{"compound": "La2Co4ZnGe3", "space_group": "No. 115", "method": "DFT-r2SCAN", "density of states within about 0.2 eV of the Fermi energy [states/eV per atom]": 0.885}